Simulation summary

Compound, Symmetry, Method, Density [g/cc], Average nearest-neighbor distance [Å], Unit cell dimension a [Å], Cell length b [Å], Cell parameter along the c axis [Å], Mean Zr-site bond distance (CN = 12) [Å]
Ga2MnZr, "Cmmm, No. 65", PBEsol, 7.515, 2.674, 5.621, 11.20, 4.010, 2.854